Calculated properties

According to DFT (PBEsol), Mg₂SSe (space group P4̄m2) has a relative energy E_rel (reference: R3̄m structure) of 59.06 meV atom⁻¹.